Calculated properties

## ZnPtRu2Cu (C2/c)
DFT-r2SCAN results
mean distance from Cu to its 12 nearest neighbours: 2.675 Å
mean distance from Ru to its 12 nearest neighbours: 2.681 Å

## FeCa2O3Br (P4/nmm)
r²SCAN+D3(BJ) results
remark: not the ground state
volume: 15.3 Å³ per atom

## Au4LaBa(11-20) surface (P6/mmm), 9.5 Å thin film
DFT-HSE06 results
density of states within about 0.2 eV of the Fermi level: 0.432 states/eV per atom

## GaB2As2Sb (Imm2), (100) surface, 7.1 Å film
DFT (LDA) results
remark: doubtful: it includes the strain energy of another functional's geometry
surface energy: 0.88 J/m²

## güggenite (Cu2MgO3), Ta-on-Mg substitution, on 1 of 8 sublattice sites
DFT-PBEsol results
substitution energy: -0.84 eV

## UOSe (P4/nmm), neutral Se vacancy, 24 atoms/cell
DFT-HSE06 results
net spin moment of the cell: 18 μB
largest spin moment on one atom: 1.800 μB

## Gd2GeO5 (P21/c), Rh substituting for Ge, 1 in 4
DFT-HSE06 results
computed gap between filled and empty levels: 2.366 eV
net spin moment of the cell: 57 μB
largest spin moment on one atom: 6.850 μB

## Ag2H2OFI (P2_1), Br-on-F substitution, on 1 of 4 sublattice sites
optB88-vdW results
computed widest gap near the Fermi level: 1.357 eV
computed gap between filled and empty levels: 1.357 eV

## SnInCu3Pd4 (Cm)
DFT-r2SCAN results
density of states within about 0.4 eV of the Fermi level: 0.321 states/eV per atom
energy of mixing from Pd4Cu3Sn2 and Pd4Cu3In2 in the C2/m structure: -1.750 meV/atom

## PdZrAs (P31m), Ti-on-Zr substitution, on 1 of 9 sublattice sites
r²SCAN-L results
substitution energy: 0.68 eV

## MoBiO4 (Pnc2)
DFT-r2SCAN results
volume: 13.2 Å³ per atom

## Cd5Mg2Se2Te5 (Cm), neutral Se-on-Cd antisite defect (site 4 of 5), 42 atoms per supercell, pure elements as reference
AM05 results
remark: doubtful: it includes the strain energy of another functional's geometry
formation energy: 1.94 eV

## CuNi2Co(100) surface (I4/mmm), 7.0 Å thin film
DFT-PBEsol results
mean distance to the nearest neighbour: 2.410 Å
distance between the film's outermost nuclei: 5.378 Å
shortest distance between two atoms: 2.394 Å

## MnMg2BaSe4 (P2_1/m), neutral Se vacancy (next to 4 Mg), 32 atoms per supercell, pure elements as reference
DFT-r2SCAN results
remark: doubtful: it includes the strain energy of another functional's geometry
formation energy: 4.65 eV

## TiZr3O8 (Cmmm), Hf-on-Zr substitution (site 1 of 2), on 1 of 6 sublattice sites
DD-RSH-CAM results
computed widest gap near the Fermi level: 5.393 eV
computed gap between filled and empty levels: 5.393 eV

## Zr5C3N2 (C2/m), Nb-on-Zr substitution (site 3 of 3), on 1 of 15 sublattice sites
DFT-HSE06 results
density of states within about 0.4 eV of the Fermi level: 0.207 states/eV per atom